Calculated properties

1. hexagonal C1 Mo1 (P$\bar{6}$m2, no. 187), Ru in solid solution, rich limits from the elemental reference phases or the onset of spontaneous vacancy formation, neglecting secondary compound phases: optB86b-vdW on r2SCAN geometries (remark: the same calculation in r2SCAN missed its lab check; may not be converged with the cell's size; this route is in doubt) equilibrium activation energy of diffusion by C vacancies, from its most stable site (Mo-rich) 8.75 eV, equilibrium activation energy of diffusion by C vacancies, from its most stable site (C-rich) 10.10 eV
2. cubic C1 Ti1 (Fm$\bar{3}$m, no. 225), Ni in solid solution, rich limits from the elemental reference phases or the onset of spontaneous vacancy formation, neglecting secondary compound phases: PBEsol on r2SCAN geometries (remark: the same calculation in r2SCAN missed its lab check) equilibrium activation energy of diffusion by C vacancies, from its most stable site (Ti-rich) 2.08 eV, equilibrium activation energy of diffusion by C vacancies, from its most stable site (C-rich) 3.27 eV
3. cubic C1 Zr1 (Fm$\bar{3}$m, no. 225), Cu in solid solution, rich limits from the elemental reference phases or the onset of spontaneous vacancy formation, neglecting secondary compound phases: r2SCAN meta-GGA (remark: this method missed its lab check) equilibrium activation energy of diffusion by C vacancies, from its most stable site (Zr-rich) 2.92 eV, equilibrium activation energy of diffusion by C vacancies, from its most stable site (C-rich) 4.06 eV
4. TaC (Fm-3m), dissolved Mn, rich limits set by the pure elements or spontaneous vacancies, ignoring other compounds: optB86b-vdW on r2SCAN geometries (remark: the same calculation in r2SCAN missed its lab check) equilibrium activation energy of diffusion by C vacancies, from its most stable site (Ta-rich) 4.64 eV, equilibrium activation energy of diffusion by C vacancies, from its most stable site (C-rich) 6.43 eV